[PBEsol] tetragonal Cu4Ni2Y (I4/mmm, no. 139), on the lattice of YNi2Zn4: mean density of states in a window of roughly ±0.2 eV centred on E_F = 0.538 states/eV per atom
[PET-OMat-S (machine-learned potential)] hexagonal Al5Mn (P-62m, no. 189), +1.5% biaxial strain in the (0001) plane, other dimensions held (remark: without LO-TO splitting): highest optical phonon frequency at Γ = 397 cm^-1
[r²SCAN+SOC] orthorhombic Mo3Nb4Pt (Pmmm, no. 47): average volume per atom = 16.7 Å3/atom
[PBEsol] rhombohedral BaIn4O9Sr2 (R32, no. 155): a-axis lattice constant = 5.809 Å, length of lattice vector c = 24.33 Å, ρ_calc = 6.417 g/cm3, mean distance to the closest neighbouring atom = 2.223 Å
[r²SCAN0] orthorhombic Al3O10ScSi2 (Pnn2, no. 34): calculated VBM–CBM gap = 7.91 eV
[PET-OMAD-S (machine-learned potential)] orthorhombic scandium(III) selenide (Immm, no. 71): compression modulus = 53 GPa
[HSE06] tetragonal CoLuOP (P4/nmm, no. 129), +1.5% biaxial strain in the (001) plane: mean density of states in a window of roughly ±0.2 eV centred on E_F = 0.137 states/eV per atom, spin polarization around the Fermi energy = 32.11 %, maximum spin magnetic moment on a single atom = 0.764 μB, strain energy E_s = 5.029 meV per atom, average in-plane stress (tensile positive) = 3.844 GPa
[r²SCAN] Ga2MoWO8F2 (P-4m2), +1.6% uniaxial strain along [100], other dimensions held: softest optical mode frequency at q = 0 (negative if unstable) = -48.47 cm^-1
[vdW-DF-cx] PbZnS2 (Pmn21) (remark: doubtful: it includes the strain energy of another functional's geometry): ΔH_f = -0.58 eV per atom
[r²SCAN] InAl3Ga2N6 (Cm): ε_s = 9.5
[SOGGA] Ni4CdSb (C2/m): ΔH_f = -0.02 eV per atom
[PBEsol] trigonal Cl6PbRbSb (P312, no. 149): harmonic average of the effective mass of holes over crystal directions = 3.270 m_e, polycrystalline shear modulus in the Voigt-Reuss-Hill approximation = 3.89 GPa, Hill-averaged Young's modulus = 10.51 GPa, second-order elastic constant C11 = 23.28 GPa, second-order elastic constant C12 = 16.24 GPa
[HSE06] MgRuNi2C (P4/mmm): calculated VBM–CBM gap = 0.00 eV
[r²SCAN] rhombohedral Ag2LaPd (R3m, no. 160), on the lattice of LaPdCu2: softest optical mode frequency at q = 0 (negative if unstable) = 95.79 cm^-1
[HSE06] trigonal BaCaO9Sr2Ta2 (P-3m1, no. 164) (remark: doubtful: it includes the strain energy of another functional's geometry): E_mix (ref. Ba3CaTa2O9 and Sr3CaTa2O9, both P-3m1) = 8.793 meV per atom
[LDA] AlSCl (P3m1), +1.5% uniaxial strain along [1-100], other dimensions held (remark: without LO-TO splitting): highest optical phonon frequency at Γ = 574 cm^-1